* gas-phase dissociation SiMeBr⁺ → SiMe⁺ + Br: ωB97M-V//ωB97X-D3(BJ) (remark: not checked against measurements) energy change on dissociation at 0 K 2.17 eV
* CoI3⁻(g) → CoI2⁻(g) + I(g): ωB97M-V//ωB97X-D3(BJ) (remark: not checked against measurements; unsure, as CCSD(T) disagrees) energy change on dissociation at 0 K 2.25 eV
* gas-phase dissociation GeCl3(NEtMe)⁺ → GeCl2(NEtMe)⁺ + Cl: ωB97M-V//ωB97X-D3(BJ) (remark: not checked against measurements; the ion is at best metastable) energy change on dissociation at 0 K 2.74 eV
* gas-phase dissociation GaMe2(tBu)⁺ → GaMe(tBu)⁺ + CH3: ωB97M-V//ωB97X-D3(BJ) (remark: not checked against measurements) energy change on dissociation at 0 K 1.42 eV
* gas-phase elimination of atomic chlorine from GaCl2(PH3)⁺ yielding GaCl(PH3)⁺: ωB97M-V//ωB97X-D3(BJ) (remark: not checked against measurements) energy change on dissociation at 0 K 3.91 eV
* unimolecular decomposition of the isolated InCl(OH)2 cation to InCl(OH) + OH⁺: ωB97M-V//ωB97X-D3(BJ) (remark: not checked against measurements) energy change on dissociation at 0 K 6.04 eV
* gas-phase dissociation ZnCl2(NMe3)⁻ → ZnCl2⁻ + NMe3: ωB97M-V//ωB97X-D3(BJ) (remark: not checked against measurements) energy change on dissociation at 0 K 0.41 eV
* gas-phase dissociation RhCp(N2)⁻ → Rh(N2) + Cp⁻: ωB97M-V//ωB97X-D3(BJ) (remark: not checked against measurements) energy change on dissociation at 0 K 2.23 eV
* the gas-phase dissociation EtSH⁺ → C2H5 + SH⁺, parent molecule: ethanethiol: ωB97M-V//ωB97X-D3(BJ) (remark: not checked against measurements) energy change on dissociation at 0 K 4.35 eV
* gas-phase dissociation GaH(NEtMe)⁺ → GaH + NEtMe⁺ (rearranged): ωB97M-V//ωB97X-D3(BJ) (remark: not checked against measurements) energy change on dissociation at 0 K 0.45 eV
* the gas-phase dissociation SOF⁻ → SF⁻ + O: ωB97M-V//ωB97X-D3(BJ) (remark: not checked against measurements) energy change on dissociation at 0 K 4.46 eV
* the gas-phase dissociation CoI(CO)2⁻ → Co(CO)2 + I⁻: ωB97M-V//ωB97X-D3(BJ) (remark: not checked against measurements; the double hybrid and the other functionals disagree; unsure, as CCSD(T) disagrees; spin-contaminated) energy change on dissociation at 0 K 1.46 eV
* gas-phase dissociation SiMeI3⁻ → SiMeI2⁻ + I: ωB97M-V//ωB97X-D3(BJ) (remark: not checked against measurements) energy change on dissociation at 0 K 1.63 eV
* the gas-phase dissociation InMe2(OtBu)⁻ → InMe(OtBu) + CH3⁻: ωB97M-V//ωB97X-D3(BJ) (remark: not checked against measurements) energy change on dissociation at 0 K 3.13 eV
* the gas-phase dissociation Zn(NEt2)2⁻ → Zn(NEt2)⁻ + NEt2: ωB97M-V//ωB97X-D3(BJ) (remark: not checked against measurements; the ion is at best metastable) energy change on dissociation at 0 K 1.55 eV
* gas-phase dissociation HfMe⁺ → Hf⁺ + CH3: ωB97M-V//ωB97X-D3(BJ) (remark: not checked against measurements; spin-contaminated; an atom's spin-orbit lowering may be too small) energy change on dissociation at 0 K 3.06 eV